## MgZn3Se4 (space group I-42m)
r2SCAN results
S11 + S12 at 0 K: 14.4 1/TPa
elastic compliance S13 at 0 K: -8.80 1/TPa
elastic compliance S33 at 0 K: 23.2 1/TPa